DFT results

Formula  Case  Theory  Remark  Energy of the transition state relative to the gas-phase reactant [eV]
dissociation of adsorbed MoO₂Br₂ into adsorbed MoO₂Br and Br on B-precovered Mo(110) (23.2 B atoms per nm²)  periodic surface cell of 1.12 square nanometres  RPBE//rev-vdW-DF2  -  0.75
SiF₂(CH₃)₂* dissociation to SiF(CH₃)₂* + F* at the (0001) surface of ruthenium  -  RPBE//rev-vdW-DF2  DFT didn't follow the whole path  1.53